First-principles data

* In2O3 [Pbcn], (010) surface, 8.3 Å film: r2SCAN+D3(BJ)-ATM surface energy 1.72 J/m2
* β-MoGe2 [I4/mmm], (001) surface, 16.4 Å slab: rSCAN (remark: doubtful: it includes the strain energy of another functional's geometry) surface energy 1.54 J/m2
* ZnCdSSe [R3m], (11-20) surface, 4.1 Å slab: PET-MAD-S 1.6 (machine-learned potential) surface energy 0.36 J/m2
* LaFeSi [P4/nmm], (100) surface, 10.1 Å film: r²SCAN (remark: doubtful) surface energy 1.46 J/m2